Computed values

Compound, Case, Theory, Remark, Result
amorphous SiO₂ with 4.1×10¹⁴ OH/cm², "reaction [C6H5O3P]H* + Ru(EtCp)2 → [C6H5O3P]Ru(EtCp)* + EtCpH (Ru(EtCp)2 = bis(ethylcyclopentadienyl)ruthenium) at a full inhibitor layer of phenylphosphonic acid (bound by PhPO3H2 + OH* → PC6H6O3* + H2O; 3.4 per nm²), 1.45 nm² slab cell, gas phase at 10 Pa", transition-state theory on HSE06-D3(BJ)//r2SCAN+rVV10, "not checked against measurements; from a constrained structure, not a true saddle; one patch of a glass that a learned potential made; the slab has a lower form; with estimated vibrations", "Arrhenius activation energy at 250 °C, relative to the adsorbed state 2.57 eV; log10[k(250 °C)/s⁻¹] for the adsorbed precursor state reacting -13.7; log10(k_rev/s⁻¹) at 250 °C 2.1; lg of the reactive collision probability at the surface at 250 °C -25.8"
amorphous HfO₂ with 6.7×10¹⁴ OH/cm², "reaction O-H* + Hf(NEtMe)4 → O-Hf(NEtMe)3* + HNEtMe (Hf(NEtMe)4 = tetrakis(ethylmethylamido)hafnium), 1.19 nm² slab cell, gas phase at 10 Pa", transition-state theory on r2SCAN+rVV10, this method missed its lab check on sticking probabilities; an upper limit; one patch of a glass that a learned potential made, lg of the reactive collision probability at the surface at 250 °C 0.0